Crystal & Space group & Theory & p-type pinning level E_pin − E_VBM [eV] & n-type doping limit (E_CBM − EF) [eV] \\
\hline
monoclinic CuHoO2 & P2_1/c & the study of doping limits (r2SCAN, against HSE06's band edges) & -0.76 & 2.08 \\